hexagonal La2Cu2GeZn in P-6m2, hexagonal
functional: DFT-PBEsol
lowest optical phonon at the zone centre (negative if imaginary): 17.14 cm⁻¹